At the r2SCAN meta-GGA level, TaMoCo6 (space group Pmm2) shows a PDOS(EF) of tantalum 5d orbitals per eV per atom of Ta of 0.33, a PDOS(EF) of molybdenum 4d orbitals per eV per atom of Mo of 0.53 and a PDOS(EF) of cobalt 3d orbitals per eV per atom of Co of 0.47.
At the r2SCAN meta-GGA level, Y6GeSe5 (space group C2/m) shows a PDOS(EF) of yttrium 4d orbitals per eV per atom of Y of 0.67, a PDOS(EF) of germanium 4s orbitals per eV per atom of Ge of 0.004, a PDOS(EF) of germanium 4p orbitals per eV per atom of Ge of 0.094 and a PDOS(EF) of selenium 4p orbitals per eV per atom of Se of 0.069.
At the r2SCAN meta-GGA level, Rh₅NiY₆ (space group Cmmm, no. 65) shows a PDOS(EF) of yttrium 4d orbitals per eV per atom of Y of 0.36, a PDOS(EF) of nickel 3d orbitals per eV per atom of Ni of 0.54 and a PDOS(EF) of rhodium 4d orbitals per eV per atom of Rh of 0.44.
At the r2SCAN+rVV10 level, Bi₂ZnNaRb₂ (space group Ibam, no. 72) shows a PDOS(EF) of zinc 3d orbitals per eV per atom of Zn of 0.031, a PDOS(EF) of bismuth 6s orbitals per eV per atom of Bi of 0.006 and a PDOS(EF) of bismuth 6p orbitals per eV per atom of Bi of 1.55.
According to r2SCAN meta-GGA, Zn₁₅Rh₂La₂ (space group R3̄m, no. 166) has a PDOS(EF) of lanthanum 5d orbitals per eV per atom of La of 0.85, a PDOS(EF) of lanthanum 4f orbitals per eV per atom of La of 0.087, a PDOS(EF) of rhodium 4d orbitals per eV per atom of Rh of 0.62 and a PDOS(EF) of zinc 3d orbitals per eV per atom of Zn of 0.009.
At the r2SCAN meta-GGA level, Mn₅V₃Hf₄ (space group Amm2, no. 38) shows a PDOS(EF) of hafnium 5d orbitals per eV per atom of Hf of 0.40, a PDOS(EF) of vanadium 3d orbitals per eV per atom of V of 0.47 and a PDOS(EF) of manganese 3d orbitals per eV per atom of Mn of 0.50.
According to r2SCAN meta-GGA, Sn₄In₃AgSr₂ (space group P4̄m2, no. 115) has a PDOS(EF) of strontium 4d orbitals per eV per atom of Sr of 0.17, a PDOS(EF) of silver 4d orbitals per eV per atom of Ag of 0.034, a PDOS(EF) of indium 5s orbitals per eV per atom of In of 0.091, a PDOS(EF) of indium 5p orbitals per eV per atom of In of 0.16, a PDOS(EF) of tin 5s orbitals per eV per atom of Sn of 0.061 and a PDOS(EF) of tin 5p orbitals per eV per atom of Sn of 0.29.
At the r2SCAN meta-GGA level, Sn₅Sc₂ (space group Pmmn, no. 59) shows a PDOS(EF) of scandium 3d orbitals per eV per atom of Sc of 0.61, a PDOS(EF) of tin 5s orbitals per eV per atom of Sn of 0.039 and a PDOS(EF) of tin 5p orbitals per eV per atom of Sn of 0.25.
According to r2SCAN meta-GGA, Cu₄Bi₅S₁₀ (space group C2/m, no. 12) has a PDOS(EF) of bismuth 6s orbitals per eV per atom of Bi of 0.025, a PDOS(EF) of bismuth 6p orbitals per eV per atom of Bi of 0.049, a PDOS(EF) of copper 3d orbitals per eV per atom of Cu of 0.74 and a PDOS(EF) of sulfur 3p orbitals per eV per atom of S of 0.36.
At the r2SCAN meta-GGA level, Mn4Co5Zn (space group P4/mmm) shows a PDOS(EF) of manganese 3d orbitals per eV per atom of Mn of 0.69, a PDOS(EF) of cobalt 3d orbitals per eV per atom of Co of 0.76 and a PDOS(EF) of zinc 3d orbitals per eV per atom of Zn of 0.033.
At the r2SCAN meta-GGA level, La₆C₂NCl₃ (space group C2/m, no. 12) shows a PDOS(EF) of lanthanum 5d orbitals per eV per atom of La of 0.68, a PDOS(EF) of lanthanum 4f orbitals per eV per atom of La of 0.083, a PDOS(EF) of carbon 2p orbitals per eV per atom of C of 0.055, a PDOS(EF) of nitrogen 2p orbitals per eV per atom of N of 0.020 and a PDOS(EF) of chlorine 3p orbitals per eV per atom of Cl of 0.026.
According to r2SCAN+rVV10, BiYb₂BaNa₃Sb₂ (space group Amm2, no. 38) has a PDOS(EF) of barium 5d orbitals per eV per atom of Ba of 0.008, a PDOS(EF) of ytterbium 5d orbitals per eV per atom of Yb of 0.005, a PDOS(EF) of ytterbium 4f orbitals per eV per atom of Yb of 1.14, a PDOS(EF) of bismuth 6s orbitals per eV per atom of Bi of 0.00, a PDOS(EF) of bismuth 6p orbitals per eV per atom of Bi of 0.003 and a PDOS(EF) of antimony 5s orbitals per eV per atom of Sb of 0.00.
At the r2SCAN meta-GGA level, Sn₂Sc₁₃ (space group P1̄, no. 2) shows a PDOS(EF) of scandium 3d orbitals per eV per atom of Sc of 1.02, a PDOS(EF) of tin 5s orbitals per eV per atom of Sn of 0.012 and a PDOS(EF) of tin 5p orbitals per eV per atom of Sn of 0.19.
According to r2SCAN meta-GGA, BaCa2Ga2 (space group C2/m) has a PDOS(EF) of barium 5d orbitals per eV per atom of Ba of 0.81, a PDOS(EF) of calcium 3d orbitals per eV per atom of Ca of 0.48, a PDOS(EF) of gallium 4s orbitals per eV per atom of Ga of 0.021 and a PDOS(EF) of gallium 4p orbitals per eV per atom of Ga of 0.73.
At the r2SCAN+U level, CoRhNbO6 (space group P42nm) shows a PDOS(EF) of cobalt 3d orbitals per eV per atom of Co of 0.043, a PDOS(EF) of rhodium 4d orbitals per eV per atom of Rh of 0.26, a PDOS(EF) of niobium 4d orbitals per eV per atom of Nb of 0.022 and a PDOS(EF) of oxygen 2p orbitals per eV per atom of O of 0.043.
According to r2SCAN+rVV10, Bi₃La₆TeSe₂ (space group C2/m, no. 12) has a PDOS(EF) of lanthanum 5d orbitals per eV per atom of La of 0.63, a PDOS(EF) of lanthanum 4f orbitals per eV per atom of La of 0.13, a PDOS(EF) of bismuth 6s orbitals per eV per atom of Bi of 0.002, a PDOS(EF) of bismuth 6p orbitals per eV per atom of Bi of 0.10, a PDOS(EF) of tellurium 5s orbitals per eV per atom of Te of 0.005 and a PDOS(EF) of tellurium 5p orbitals per eV per atom of Te of 0.061.
At the r2SCAN meta-GGA level, IrRuTiMg (space group F4̄3m, no. 216) shows a PDOS(EF) of titanium 3d orbitals per eV per atom of Ti of 0.75, a PDOS(EF) of ruthenium 4d orbitals per eV per atom of Ru of 0.70 and a PDOS(EF) of iridium 5d orbitals per eV per atom of Ir of 0.40.
According to r2SCAN meta-GGA, Ga₂CoFe (space group I4/mmm, no. 139) has a PDOS(EF) of iron 3d orbitals per eV per atom of Fe of 0.41, a PDOS(EF) of cobalt 3d orbitals per eV per atom of Co of 0.52, a PDOS(EF) of gallium 4s orbitals per eV per atom of Ga of 0.008 and a PDOS(EF) of gallium 4p orbitals per eV per atom of Ga of 0.087.
At the r2SCAN meta-GGA level, Ta₅InS₈ (space group C2/m, no. 12) shows a PDOS(EF) of indium 5s orbitals per eV per atom of In of 0.028, a PDOS(EF) of indium 5p orbitals per eV per atom of In of 0.18, a PDOS(EF) of tantalum 5d orbitals per eV per atom of Ta of 0.86 and a PDOS(EF) of sulfur 3p orbitals per eV per atom of S of 0.14.
At the r2SCAN meta-GGA level, Sn₁₃Co₄Tb₃ (space group Pm3̄n, no. 223) shows a PDOS(EF) of terbium 5d orbitals per eV per atom of Tb of 0.39, a PDOS(EF) of cobalt 3d orbitals per eV per atom of Co of 0.46, a PDOS(EF) of tin 5s orbitals per eV per atom of Sn of 0.041 and a PDOS(EF) of tin 5p orbitals per eV per atom of Sn of 0.24.
At the r2SCAN+U level, SnScNi₂O₆ (space group R3, no. 146) shows a PDOS(EF) of nickel 3d orbitals per eV per atom of Ni of 0.27, a PDOS(EF) of scandium 3d orbitals per eV per atom of Sc of 0.034, a PDOS(EF) of tin 5s orbitals per eV per atom of Sn of 0.001, a PDOS(EF) of tin 5p orbitals per eV per atom of Sn of 0.008 and a PDOS(EF) of oxygen 2p orbitals per eV per atom of O of 0.21.
At the r2SCAN meta-GGA level, IrRhZrMg (space group F4̄3m, no. 216) shows a PDOS(EF) of zirconium 4d orbitals per eV per atom of Zr of 0.17, a PDOS(EF) of rhodium 4d orbitals per eV per atom of Rh of 0.22 and a PDOS(EF) of iridium 5d orbitals per eV per atom of Ir of 0.10.
At the r2SCAN meta-GGA level, Ca2SnSbN (space group P4/mmm) shows a PDOS(EF) of calcium 3d orbitals per eV per atom of Ca of 0.095, a PDOS(EF) of tin 5s orbitals per eV per atom of Sn of 0.065, a PDOS(EF) of tin 5p orbitals per eV per atom of Sn of 0.41, a PDOS(EF) of antimony 5s orbitals per eV per atom of Sb of 0.050, a PDOS(EF) of antimony 5p orbitals per eV per atom of Sb of 0.081 and a PDOS(EF) of nitrogen 2p orbitals per eV per atom of N of 0.21.
At the r2SCAN meta-GGA level, Cu₂C₂N₃H₂Cl₂ (space group Imma, no. 74) shows a PDOS(EF) of copper 3d orbitals per eV per atom of Cu of 0.21, a PDOS(EF) of carbon 2p orbitals per eV per atom of C of 0.005, a PDOS(EF) of nitrogen 2p orbitals per eV per atom of N of 0.011, a PDOS(EF) of hydrogen 1s orbitals per eV per atom of H of 0.00 and a PDOS(EF) of chlorine 3p orbitals per eV per atom of Cl of 0.070.
According to r2SCAN meta-GGA, Au₂PdFe (space group P4/mmm, no. 123) has a PDOS(EF) of iron 3d orbitals per eV per atom of Fe of 0.71, a PDOS(EF) of palladium 4d orbitals per eV per atom of Pd of 0.29 and a PDOS(EF) of gold 5d orbitals per eV per atom of Au of 0.10.
At the r2SCAN meta-GGA level, Zn₃NbHf₄ (space group P4/mmm, no. 123) shows a PDOS(EF) of hafnium 5d orbitals per eV per atom of Hf of 0.91, a PDOS(EF) of niobium 4d orbitals per eV per atom of Nb of 1.68 and a PDOS(EF) of zinc 3d orbitals per eV per atom of Zn of 0.017.
According to r2SCAN+rVV10, La₄C₂Br₅ (space group Immm, no. 71) has a PDOS(EF) of lanthanum 5d orbitals per eV per atom of La of 0.39, a PDOS(EF) of lanthanum 4f orbitals per eV per atom of La of 0.033, a PDOS(EF) of carbon 2p orbitals per eV per atom of C of 0.016 and a PDOS(EF) of bromine 4p orbitals per eV per atom of Br of 0.027.
At the r2SCAN+rVV10 level, FeO(O2)(SO4) (space group P-1) shows a PDOS(EF) of iron 3d orbitals per eV per atom of Fe of 0.26, a PDOS(EF) of sulfur 3p orbitals per eV per atom of S of 0.001 and a PDOS(EF) of oxygen 2p orbitals per eV per atom of O of 0.32.
According to r2SCAN meta-GGA, Sn₄CoLa₂ (space group Amm2, no. 38) has a PDOS(EF) of lanthanum 5d orbitals per eV per atom of La of 0.46, a PDOS(EF) of lanthanum 4f orbitals per eV per atom of La of 0.066, a PDOS(EF) of cobalt 3d orbitals per eV per atom of Co of 0.76, a PDOS(EF) of tin 5s orbitals per eV per atom of Sn of 0.026 and a PDOS(EF) of tin 5p orbitals per eV per atom of Sn of 0.20.
According to r2SCAN meta-GGA, Al₃Ru₄Sc₂ (space group P3̄m1, no. 164) has a PDOS(EF) of scandium 3d orbitals per eV per atom of Sc of 0.38, a PDOS(EF) of ruthenium 4d orbitals per eV per atom of Ru of 0.49 and a PDOS(EF) of aluminum 3p orbitals per eV per atom of Al of 0.27.
At the r2SCAN+rVV10 level, AlPtBa (space group P4/nmm, no. 129) shows a PDOS(EF) of barium 5d orbitals per eV per atom of Ba of 0.72, a PDOS(EF) of platinum 5d orbitals per eV per atom of Pt of 0.25 and a PDOS(EF) of aluminum 3p orbitals per eV per atom of Al of 0.47.
According to r2SCAN meta-GGA, AlRh₃Zr₂ (space group P6₃/mmc, no. 194) has a PDOS(EF) of zirconium 4d orbitals per eV per atom of Zr of 0.94, a PDOS(EF) of rhodium 4d orbitals per eV per atom of Rh of 0.38 and a PDOS(EF) of aluminum 3p orbitals per eV per atom of Al of 0.49.